A surface Ge atom (bonded to 3 Ge, and to Al of the adsorbate; 0.2 Å below the adsorbate-free surface's top heavy atom) beside the adsorbed product of the step AlMe2(OiPr) → AlMe(OiPr)* + Me* on bare Ge(100) p(2×2) surface with tilted dimers (adsorption density 0.78 nm⁻²) was studied in r²SCAN+rVV10 (remark: the product may have lower forms), where its shortest bond length Ge-Ge equals 2.48 Å, its longest bond length Ge-Ge equals 2.61 Å and its bond length Ge-Al (to the adsorbate) equals 2.43 Å.